Calculated properties

At the GGA-PBEsol level, Hg3SSe2(1 0 0) surface [Cmc2_1] (film thickness 6.4 Å) shows a surface energy per unit area of 0.20 J m-2.
At the r²SCAN level, CaRhSb2(1 0 0) surface [P4/nmm] (film thickness 10.8 Å) shows a surface energy per unit area of 0.74 J m-2.
At the PET-MAD-S 1.6 (machine-learned potential) level, SrCa2Au(0 1 0) surface [Pnma] (film thickness 14.9 Å) shows a surface energy per unit area of 0.50 J m-2.
At the SevenNet-0+D3(BJ) (machine-learned potential) level, Cs2BaCd2Se4(0 1 0) surface [C2/m] (film thickness 6.7 Å) shows a surface energy per unit area of 0.50 J m-2.
According to GGA-PBEsol, Y2C(11-20) surface [P-3m1] (film thickness 7.1 Å) has a surface energy per unit area of 1.23 J m-2.
At the LDA level, RbKSe5(0 1 0) surface [Cm] (film thickness 8.4 Å) (remark: doubtful: it includes the strain energy of another functional's geometry) shows a surface energy per unit area of 0.28 J m-2.
At the r²SCAN level, YAuCuSi2(1 0 0) surface [I-4m2] (film thickness 12.1 Å) shows a surface energy per unit area of 1.50 J m-2.
At the BEEF-vdW level, SrMgAu(0 1 0) surface [Pnma] (film thickness 4.5 Å) (remark: doubtful: it includes the strain energy of another functional's geometry) shows a surface energy per unit area of 0.61 J m-2.
According to WC, VMn5Ga4(1 0 1) surface [P4/mmm] (film thickness 11.1 Å) (remark: doubtful: it includes the strain energy of another functional's geometry) has a surface energy per unit area of 2.21 J m-2.
According to HSE06, the (100) surface of TaRuCu2 [I4/mmm] (5.4 Å film) (remark: doubtful: it includes the strain energy of another functional's geometry) has a surface energy per unit area of 2.79 J m-2.
According to GGA-PBEsol, Co4Pt3(1 0 0) surface [I4/mmm] (film thickness 6.6 Å) has a surface energy per unit area of 2.43 J m-2.
At the MACE-MPA-0 (machine-learned potential) level, the (11-20) surface of Pb2CdSnTe4 [R3m] (8.9 Å film) shows a surface energy per unit area of 0.13 J m-2.
At the r²SCAN level, PtNi4Cu4(1 0 0) surface [I4/mmm] (film thickness 7.6 Å) (remark: doubtful: the reference from which the result counts may be unsound) shows a surface energy per unit area of 2.09 J m-2.
At the r²SCAN level, Sc2SeS(11-20) surface [P6_3/mmc] (film thickness 3.7 Å) shows a surface energy per unit area of 0.85 J m-2.
According to r²SCAN, RaCa2Sb2(10-11) surface [P-3m1] (film thickness 11.9 Å) has a surface energy per unit area of 0.40 J m-2.
According to r²SCAN, Pd4Ge(1 0 0) surface [Cmmm] (film thickness 8.0 Å) has a surface energy per unit area of 1.36 J m-2.